Calculated properties

We ran DFT-r2SCAN on Hf$_2$Co$_3$Ni (space group #166) and found that its N(E$_F$) is 0.70 per eV per atom.